With r²SCAN, we obtain for neutral antisite sulfur on the tellurium sublattice (S_Te) (next to 3 Bi) in Bi₂Ge₂STe₄ (space group R3m, rhombohedral) (36-atom cell, from the pure elements) (remark: doubtful: it includes the strain energy of another functional's geometry) a formation energy of -0.18 eV.
Calculations on the (110) surface of CaCuGaLa (space group F-43m, cubic) (5.1 Å film) with r²SCAN yield a work function of 3.01 eV.
With PBEsol, we obtain for TaCoCuAl (space group F-43m) a volume of 13.1 Å³ per atom.
Calculations on the (11-20) surface of AsCaHZn (space group R-3m, rhombohedral) (10.2 Å film) with LDA yield an electron affinity of 3.32 eV.